Calculated properties

Task: estimate the DFT-r2SCAN result for the Ru-doped Σ9 (114)[1-10] symmetric tilt grain boundary in bcc Mo (areal solute density 1.19 atoms/nm²) (remark: this method missed its lab check).
Answer: impurity segregation energy at its preferred segregation site, relative to its preferred site in bulk molybdenum (negative if bound) -1.17 eV

Task: estimate the DFT-HSE06 result for a vacancy of Al next to interstitial H in alpha-Al2O3 [R-3c] (charge 0, spin 1, about C1 symmetry, nucleus: Al with 6 O at 1.83 to 1.96 Å, 1.87 Å from the atom with the most spin) (remark: the ground state is unsure; the isotropic part lacks core polarization).
Answer: smallest-magnitude principal value of the ²⁷Al hyperfine tensor -11.3 MHz, intermediate-magnitude principal component of A(²⁷Al) -13.2 MHz and largest-magnitude principal value of the ²⁷Al hyperfine tensor -13.3 MHz

Task: estimate the optB88-vdW//rev-vdW-DF2 result for the reaction WF6* + H* → WF5* + HF* on Si-terminated tetragonal WSi2(112) (remark: the same calculation in rev-vdW-DF2 missed its lab check; only an estimate, as no saddle converged; further bonds break past the saddle).
Answer: ETS − EIS, with the reactants adsorbed separately as the initial state 1.62 eV

Task: estimate the HSE06 + Boltzmann transport with a constant mean free path result for PdSb2 (palladium diantimonide) [#205] (geometry optimized at the r²SCAN level) (remark: the same calculation in r2SCAN missed its lab check).
Answer: apparent carrier concentration from the magnitude of the mean Hall coefficient at 295 K 0.769 ×10²² cm⁻³ and Hall mobility μH at 295 K per nanometer of mean free path 2.59 cm²/Vs

Task: estimate the DFT-r2SCAN result for yttrium- and gadolinium-doped Pca2_1 Hf0.5Zr0.5O2 with the two dopants on 3.12% and 3.12% of the cation sites respectively and 1.56% of the O sites vacant for charge compensation (zero stress, one Hf15Zr15YGdO63 SQS supercell, best unconstrained minimum-energy path found for switching 32 f.u.) (remark: not checked against measurements).
Answer: polarization reversal barrier 42.1 meV per formula unit

Q: What does DFT-r2SCAN give for a vacancy of C in C [Fd-3m] (net spin 0 μB at charge +2 and 1 μB at charge +1) (remark: one charge would lose its carrier to a band; such values missed their lab check)?
A: The E(q = +2, Req of q = +1) − E(q = +2, Req of q = +2) is 0.11 eV, the HR factor, q = +2, starting at the q = +1 geometry is 1.1, the effective vibrational quantum ħΩ at charge +2 along the generalized coordinate Q between charge states +2 and +1 is 95 meV, the E(q = +1, Req of q = +2) − E(q = +1, Req of q = +1) is 0.11 eV, the HR factor, q = +1, starting at the q = +2 geometry is 1.1 and the effective vibrational quantum ħΩ at charge +1 along the generalized coordinate Q between charge states +2 and +1 is 95 meV.

Task: estimate the r2SCAN+rVV10 result for a 3-atom Ru cluster on Si(100)-(2×1), with one H on each dimer atom (lowest form found, including any reaction with the surface) (remark: this method missed its lab check; an atom lies within the surface; it reacts with the surface, and a lower structure may well be missing).
Answer: energy gain per atom on clustering of isolated adatoms (positive if clustering is favourable) 0.69 eV, energy per atom relative to the bulk metal 1.45 eV and average binding energy per atom of the supported cluster, free-atom reference (positive = bound) 5.22 eV

Task: estimate the HSE06 ΔSCF on r2SCAN geometries result for an Al substitutional on Ga neighboring a H interstitial defect in wurtzite gallium mononitride (charge +1, atom: N with 1 H at 1.01 Å, 1 Al at 1.90 Å and 2 Ga at 1.96 to 1.97 Å, 1.0 Å from the defect) (remark: such values missed their lab check).
Answer: EB(N 1s) − EB(N 1s, perfect crystal) 1.29 eV

Task: estimate the RPBE on rescaled r2SCAN geometries result for H bound to the Si vacancy in TiSi2 (titanium disilicide) [#63] (symmetry-distinct Si site of lowest energy, 3 H–Ti and 3 H–Si contacts, vacancy creation included, H2 gas and elemental Si as reservoirs) (remark: not checked against measurements).
Answer: E_sol (no ZPE) 0.95 eV and ΔE_sol (with r2SCAN ZPE correction) 0.96 eV

Task: estimate the ωB97X-D3(BJ) result for the gas-phase abstraction AlF3 + SiH3 → AlF2 + SiH3F.
Answer: Hirshfeld partial charge on the Al atom of the first product 0.60 e, Si-F distance (new bond, second product) 1.61 angstrom, Si–F Mayer bond order in the second product (new bond) 1.06 and partial atomic charge of silicon in the second product (Hirshfeld method) 0.43 e

Q: What does DFT-PBEsol give for Mg segregated at the Σ5 (210)[001] symmetric tilt grain boundary in fcc Rh (solute concentration at the boundary of 1 atom/0.81 nm²) (remark: the same calculation in r2SCAN missed its lab check)?
A: The segregation energy at the most stable site, relative to a substitutional site in bulk Rh (negative = favorable segregation) is -0.53 eV.

Task: estimate the RPA@PBEsol//r2SCAN+rVV10 result for acetic acid adsorbed on amorphous SiO2 with 4.1 Si-CH3 per nm² (molecular adsorption, coverage 0.69 nm⁻²) (remark: not checked against measurements; one small patch, and a learned potential made the glass; at best metastable, as a reacted form is lower in r2SCAN+rVV10).
Answer: E_ads (negative for stable adsorption) -0.45 eV